ordered In₀.₅Al₀.₅P (P4̄m2), Bi replacing In (Bi_In) by hybrid DFT (HSE06) (remark: a further charge may be stable) -> most positive stable charge state 2 e, lowest stable defect charge state 0.00 e